Simulation summary

| compound | space group | system | method | remark | result |
|---|---|---|---|---|---|
| ScYGaN3 | C2/c | - | r²SCAN | - | hole effective mass mh* harmonically averaged over directions 0.343 m_0 |
| Mn₂ZrSnO₆ | R3 | - | PBEsol | doubtful | hole effective mass mh* harmonically averaged over directions 7.180 m_0 |
| GeSi₂N₄ | Pm | +1% isotropic strain within the (001) plane | PBE | - | hole effective mass mh* harmonically averaged over directions 1.167 m_0; ⟨σ∥⟩ (tension positive) 3.917 GPa |
| Li5TaSe5 | C2/m | - | PBE | doubtful | hole effective mass mh* harmonically averaged over directions 0.714 m_0 |